First-principles data

Formula & Theory & Bond dissociation enthalpy at 298 K [kJ/mol] \\
\hline
gas-phase reaction MoF4Cl → MoF4 + Cl & r2SCAN-D4//PBE0-D3(BJ) & 296.5 \\